Simulation summary

According to DFT (r2SCAN), Sr2Rh5B4 (Fmmm) has a one-dimensional r.m.s. amplitude of vibration of strontium atoms at 0 K of 0.040 Å, a one-dimensional r.m.s. amplitude of vibration of rhodium atoms at 0 K of 0.033 Å and a one-dimensional r.m.s. amplitude of vibration of boron atoms at 0 K of 0.061 Å. According to DFT (r2SCAN), calcium titanium phosphate (CaTi4(PO4)6) (R-3, rhombohedral) has a one-dimensional r.m.s. amplitude of vibration of calcium atoms at 0 K of 0.061 Å, a one-dimensional r.m.s. amplitude of vibration of titanium atoms at 0 K of 0.039 Å, a one-dimensional r.m.s. amplitude of vibration of phosphorus atoms at 0 K of 0.039 Å and a one-dimensional r.m.s. amplitude of vibration of oxygen atoms at 0 K of 0.061 Å. According to DFT (r2SCAN), NASICON-type CsHf2P3O12 has a one-dimensional r.m.s. amplitude of vibration of cesium atoms at 0 K of 0.048 Å, a one-dimensional r.m.s. amplitude of vibration of hafnium atoms at 0 K of 0.028 Å, a one-dimensional r.m.s. amplitude of vibration of phosphorus atoms at 0 K of 0.038 Å and a one-dimensional r.m.s. amplitude of vibration of oxygen atoms at 0 K of 0.060 Å. According to DFT (r2SCAN), AgGeSbO5 (C2/c, monoclinic) has a one-dimensional r.m.s. amplitude of vibration of silver atoms at 0 K of 0.048 Å, a one-dimensional r.m.s. amplitude of vibration of germanium atoms at 0 K of 0.034 Å, a one-dimensional r.m.s. amplitude of vibration of antimony atoms at 0 K of 0.029 Å and a one-dimensional r.m.s. amplitude of vibration of oxygen atoms at 0 K of 0.058 Å. At the r2SCAN+U level, NiBa4SbO8 (Cmmm, orthorhombic) shows a one-dimensional r.m.s. amplitude of vibration of barium atoms at 0 K of 0.035 Å, a one-dimensional r.m.s. amplitude of vibration of nickel atoms at 0 K of 0.038 Å, a one-dimensional r.m.s. amplitude of vibration of antimony atoms at 0 K of 0.029 Å and a one-dimensional r.m.s. amplitude of vibration of oxygen atoms at 0 K of 0.060 Å. According to DFT (r2SCAN), K2Cu3US5 (Cmcm) has a one-dimensional r.m.s. amplitude of vibration of potassium atoms at 0 K of 0.064 Å, a one-dimensional r.m.s. amplitude of vibration of copper atoms at 0 K of 0.052 Å, a one-dimensional r.m.s. amplitude of vibration of uranium atoms at 0 K of 0.030 Å and a one-dimensional r.m.s. amplitude of vibration of sulfur atoms at 0 K of 0.052 Å. At the DFT (r2SCAN) level, BiLiF4 (I41/a, tetragonal) shows a one-dimensional r.m.s. amplitude of vibration of lithium atoms at 0 K of 0.084 Å, a one-dimensional r.m.s. amplitude of vibration of bismuth atoms at 0 K of 0.033 Å and a one-dimensional r.m.s. amplitude of vibration of fluorine atoms at 0 K of 0.068 Å. At the DFT (r2SCAN) level, Sn2PtRuNb2 (I-42d, tetragonal) shows a one-dimensional r.m.s. amplitude of vibration of niobium atoms at 0 K of 0.033 Å, a one-dimensional r.m.s. amplitude of vibration of ruthenium atoms at 0 K of 0.032 Å, a one-dimensional r.m.s. amplitude of vibration of platinum atoms at 0 K of 0.028 Å and a one-dimensional r.m.s. amplitude of vibration of tin atoms at 0 K of 0.033 Å. At the DFT (r2SCAN) level, Pd2TbGe2 (I4/mmm, tetragonal) shows a one-dimensional r.m.s. amplitude of vibration of terbium atoms at 0 K of 0.037 Å, a one-dimensional r.m.s. amplitude of vibration of palladium atoms at 0 K of 0.041 Å and a one-dimensional r.m.s. amplitude of vibration of germanium atoms at 0 K of 0.041 Å. According to DFT (r2SCAN), RhPTe (Pbca, orthorhombic) has a one-dimensional r.m.s. amplitude of vibration of rhodium atoms at 0 K of 0.031 Å, a one-dimensional r.m.s. amplitude of vibration of phosphorus atoms at 0 K of 0.043 Å and a one-dimensional r.m.s. amplitude of vibration of tellurium atoms at 0 K of 0.031 Å. At the r2SCAN+rVV10 level, CuInTe2 (I-42d) shows a one-dimensional r.m.s. amplitude of vibration of copper atoms at 0 K of 0.053 Å, a one-dimensional r.m.s. amplitude of vibration of indium atoms at 0 K of 0.043 Å and a one-dimensional r.m.s. amplitude of vibration of tellurium atoms at 0 K of 0.040 Å. At the DFT (r2SCAN) level, CdCu2SiS4 (Pmn21, orthorhombic) shows a one-dimensional r.m.s. amplitude of vibration of copper atoms at 0 K of 0.053 Å, a one-dimensional r.m.s. amplitude of vibration of cadmium atoms at 0 K of 0.045 Å, a one-dimensional r.m.s. amplitude of vibration of silicon atoms at 0 K of 0.047 Å and a one-dimensional r.m.s. amplitude of vibration of sulfur atoms at 0 K of 0.050 Å. At the DFT (r2SCAN) level, TcLi5O6 (C2/m, monoclinic) shows a one-dimensional r.m.s. amplitude of vibration of lithium atoms at 0 K of 0.087 Å, a one-dimensional r.m.s. amplitude of vibration of technetium atoms at 0 K of 0.032 Å and a one-dimensional r.m.s. amplitude of vibration of oxygen atoms at 0 K of 0.055 Å. At the DFT (r2SCAN) level, Th2N2Te (I4/mmm, tetragonal) shows a one-dimensional r.m.s. amplitude of vibration of thorium atoms at 0 K of 0.027 Å, a one-dimensional r.m.s. amplitude of vibration of nitrogen atoms at 0 K of 0.054 Å and a one-dimensional r.m.s. amplitude of vibration of tellurium atoms at 0 K of 0.042 Å. At the r2SCAN+U level, Sr2FePtO6 (P21/c) shows a one-dimensional r.m.s. amplitude of vibration of strontium atoms at 0 K of 0.041 Å, a one-dimensional r.m.s. amplitude of vibration of iron atoms at 0 K of 0.039 Å, a one-dimensional r.m.s. amplitude of vibration of platinum atoms at 0 K of 0.025 Å and a one-dimensional r.m.s. amplitude of vibration of oxygen atoms at 0 K of 0.060 Å. At the DFT (r2SCAN) level, TiMnMgS4 (Imma, orthorhombic) shows a one-dimensional r.m.s. amplitude of vibration of magnesium atoms at 0 K of 0.059 Å, a one-dimensional r.m.s. amplitude of vibration of manganese atoms at 0 K of 0.052 Å, a one-dimensional r.m.s. amplitude of vibration of titanium atoms at 0 K of 0.053 Å and a one-dimensional r.m.s. amplitude of vibration of sulfur atoms at 0 K of 0.053 Å. At the DFT (r2SCAN) level, TiHf2O6 (P42/mnm, tetragonal) shows a one-dimensional r.m.s. amplitude of vibration of hafnium atoms at 0 K of 0.029 Å, a one-dimensional r.m.s. amplitude of vibration of titanium atoms at 0 K of 0.040 Å and a one-dimensional r.m.s. amplitude of vibration of oxygen atoms at 0 K of 0.054 Å. According to DFT (r2SCAN), Ag2K2GeS4 (Fddd, orthorhombic) has a one-dimensional r.m.s. amplitude of vibration of potassium atoms at 0 K of 0.073 Å, a one-dimensional r.m.s. amplitude of vibration of silver atoms at 0 K of 0.055 Å, a one-dimensional r.m.s. amplitude of vibration of germanium atoms at 0 K of 0.044 Å and a one-dimensional r.m.s. amplitude of vibration of sulfur atoms at 0 K of 0.059 Å. At the DFT (r2SCAN) level, zinc silicate phase III shows a one-dimensional r.m.s. amplitude of vibration of zinc atoms at 0 K of 0.043 Å, a one-dimensional r.m.s. amplitude of vibration of silicon atoms at 0 K of 0.042 Å and a one-dimensional r.m.s. amplitude of vibration of oxygen atoms at 0 K of 0.056 Å. According to DFT (r2SCAN), ErBa2SbO6 (Fm-3m, cubic) has a one-dimensional r.m.s. amplitude of vibration of barium atoms at 0 K of 0.036 Å, a one-dimensional r.m.s. amplitude of vibration of erbium atoms at 0 K of 0.028 Å, a one-dimensional r.m.s. amplitude of vibration of antimony atoms at 0 K of 0.027 Å and a one-dimensional r.m.s. amplitude of vibration of oxygen atoms at 0 K of 0.061 Å. According to DFT (r2SCAN), PdCaSi (P21/c, monoclinic) has a one-dimensional r.m.s. amplitude of vibration of calcium atoms at 0 K of 0.052 Å, a one-dimensional r.m.s. amplitude of vibration of palladium atoms at 0 K of 0.040 Å and a one-dimensional r.m.s. amplitude of vibration of silicon atoms at 0 K of 0.053 Å. At the r2SCAN+rVV10 level, Bi2PbPo2S2 (R-3m, rhombohedral) shows a one-dimensional r.m.s. amplitude of vibration of lead atoms at 0 K of 0.039 Å, a one-dimensional r.m.s. amplitude of vibration of bismuth atoms at 0 K of 0.038 Å, a one-dimensional r.m.s. amplitude of vibration of polonium atoms at 0 K of 0.037 Å and a one-dimensional r.m.s. amplitude of vibration of sulfur atoms at 0 K of 0.060 Å. At the DFT (r2SCAN) level, VBaO3Cl (Pnma, orthorhombic) shows a one-dimensional r.m.s. amplitude of vibration of barium atoms at 0 K of 0.040 Å, a one-dimensional r.m.s. amplitude of vibration of vanadium atoms at 0 K of 0.041 Å, a one-dimensional r.m.s. amplitude of vibration of oxygen atoms at 0 K of 0.062 Å and a one-dimensional r.m.s. amplitude of vibration of chlorine atoms at 0 K of 0.059 Å. At the r2SCAN+U+rVV10 level, Co3TeO8 (R-3m, rhombohedral) shows a one-dimensional r.m.s. amplitude of vibration of cobalt atoms at 0 K of 0.034 Å, a one-dimensional r.m.s. amplitude of vibration of tellurium atoms at 0 K of 0.030 Å and a one-dimensional r.m.s. amplitude of vibration of oxygen atoms at 0 K of 0.050 Å.